Calculated properties

* GeAs2S2Te2 [Cm]: HSEsol calculated band gap E_g 0.1 eV
* elpasolite (K2NaAlF6), -1% biaxial strain in the (111) plane: PBE+D3(BJ) calculated band gap E_g 7.3 eV